DFT results

DFT-LDA predicts that delafossite AgInO2 (uniaxial strain ε = +2% along [11-20]) has a calculated energy band gap of 0.27 eV. In the lab, unstrained AgInO2 (R-3m) shows a band gap of 2.0 eV.